First-principles data

| crystal | space group | method | formation energy [eV atom⁻¹] |
|---|---|---|---|
| Rb2MgI4 | I4/mmm | BLYP | -1.40 |
| Rb2CaCl2I2 | I4/mmm | SevenNet-0 (machine-learned potential) | -2.00 |
| Ba4BiAsO8 | Cmmm | SevenNet-0+D3(BJ) (machine-learned potential) | -2.28 |
| TiV2Sb | P42/mmc | BEEF-vdW | -0.22 |
| NbPd2Cu | P4/mmm | DFT-PBEsol | -0.05 |
| Y2LuRu2In | I4/mmm | r2SCAN+SOC | -0.50 |
| CuGaS2 | P63/mmc | SevenNet-l3i5 (machine-learned potential) | -0.37 |
| LuSbO4 | I41/a | DFT-r2SCAN | -2.55 |